DFT results

| Compound | Space group | Functional | Result |
|---|---|---|---|
| Ta₄C₃N | No. 139 | r²SCAN | D_calc 14.60 g/cc; energy above the convex hull of competing phases 70 meV per atom; cohesive energy 8.22 eV atom⁻¹; total DOS at the Fermi energy 0.32 per eV per atom |
| CaY8PtTe8 | R-3 | r2SCAN+rVV10 | D_calc 6.22 g/cc; energy above the convex hull of competing phases 11 meV per atom; cohesive energy 5.12 eV atom⁻¹; total DOS at the Fermi energy 0.35 per eV per atom |
| Rb₂BeSiO₄ | No. 186 | r²SCAN | D_calc 4.00 g/cc; energy above the convex hull of competing phases 64 meV per atom; cohesive energy 5.23 eV atom⁻¹ |
| GdSb17As6S36 | Pm | r2SCAN+rVV10 | D_calc 4.44 g/cc; energy above the convex hull of competing phases 26 meV per atom; cohesive energy 3.36 eV atom⁻¹ |
| Ni2Pt | P21/m | r²SCAN | D_calc 13.88 g/cc; energy above the convex hull of competing phases 26 meV per atom; cohesive energy 5.07 eV atom⁻¹; total DOS at the Fermi energy 0.79 per eV per atom |
| RuIrSb₂Te₂ | No. 14 | r²SCAN | D_calc 9.77 g/cc; energy above the convex hull of competing phases 78 meV per atom; cohesive energy 4.19 eV atom⁻¹ |
| V₇S₁₃ | No. 2 | r2SCAN+rVV10 | D_calc 3.54 g/cc; energy above the convex hull of competing phases 37 meV per atom; cohesive energy 4.80 eV atom⁻¹ |
| Pb₂MgZn₇Sn₂O₈ | No. 1 | r2SCAN+rVV10 | D_calc 6.71 g/cc; energy above the convex hull of competing phases 147 meV per atom; cohesive energy 3.80 eV atom⁻¹; total DOS at the Fermi energy 0.11 per eV per atom |